{"compound": "α-cristobalite SiO2(101) with 4.9 single silanols per nm²", "system": "reaction O-Cu(acac)* + H2 → O-CuH* + Hacac (co-reactant's ligand exchange; following O-H* + Cu(acac)2 → O-Cu(acac)* + Hacac; the grafted Cu is bonded to one O of the surface), 1.63 nm² cell", "method": "rev-vdW-DF2//r2SCAN+rVV10", "remark": "r2SCAN+rVV10 missed its lab check on barriers", "activation energy with respect to the adsorbed reactant [eV]": 1.06, "relative energy of the transition state (zero = separated reactants) [eV]": 1.09, "reverse reaction barrier relative to the adsorbed product state [eV]": 0.62, "effective energy barrier including the desorption step (largest climb from any state to any later state) [eV]": 1.43}